Q: What does PBEsol give for tin replacing aluminum at the pure edge (1/2)⟨110⟩ dislocation in aluminum [No. 225] (Burgers vector 1/2⟨110⟩, line along ⟨112⟩, glide plane (111), one defect per 9.8 Å of line)?
A: The nearest-neighbor distance of Sn in the bulk is 2.92 Å and the Löwdin atomic charge on Sn (bulk) is 0.14 e.

Q: What does PBEsol give for tin replacing rhodium at the pure edge (1/2)⟨110⟩ dislocation in rhodium [No. 225] (Burgers vector 1/2⟨110⟩, line along ⟨112⟩, glide plane (111), one defect per 9.3 Å of line)?
A: The nearest-neighbor distance of Sn in the bulk is 2.72 Å and the Löwdin atomic charge on Sn (bulk) is -0.22 e.

Q: What does r2SCAN give for one Sn interstitial in FSG (SiOF) with 7% F (charge 0, mean over cells' lowest sites) (remark: this method missed its lab check; the glass is a bond-switching model)?
A: The shortest Sn–X distance (X = any atom) is 2.03 Å.

Q: What does r2SCAN give for Sn_Si at the 30° Shockley partial in silicon [No. 227] (Burgers vector 1/6⟨112⟩, line along ⟨110⟩, glide plane (111), core structure: glide set, with its core atoms paired along the line, one defect per 15.4 Å of line)?
A: The shortest interatomic distance to Sn at the core in charge state 0 is 2.52 Å, the Löwdin charge on Sn at the dislocation core in charge state 0 is 0.17 e, the distance of the lowest-energy site from the dislocation core centre, charge state 0 is 3.3 Å and the excess Voronoi volume of its most stable site in the clean dislocation core, for charge state 0 is 5.3 %.